InGaZnO4 (amorphous, 6.9 surface OH per nm²), surface Ga atom (bonded to 5 O, and to Cl of the adsorbate; 1.8 Å below the adsorbate-free surface's top heavy atom) beside intact adsorbed MoO2Cl2, surface coverage 0.86 nm⁻² by r2SCAN+rVV10 (remark: one small patch, and a learned potential made the glass; the surface is metastable, as it has a lower form; partly dissociated, with a bond stretched by over 18%; at best metastable, as a reacted form is lower; a bond of the surface opens) → min. Ga-O bond distance 1.86 Å, length of the longest gallium–oxygen bond 2.16 Å, distance from surface Ga to the bonded Cl atom of the adsorbate 2.34 Å